First-principles data

a-InGaZnO₄ model prepared by cooling at 270 K/ps, O atom (bonded to 1 In, 1 Ga and 1 Zn; 3.97 Å from the defect) at an O vacancy (charge +2; the missing O was bonded to 1 In, 1 Ga and 1 Zn; nearest metals Zn at 1.7 Å, In at 2.1 Å, Ga at 2.9 Å, Zn at 3.2 Å and Zn at 3.5 Å) by r2SCAN (remark: such values missed their lab check; a learned potential made the glass; includes a lasting rearrangement of the glass) → C_Q (e²qQ/h) of ¹⁷O 5.14 MHz, quadrupolar asymmetry 0.58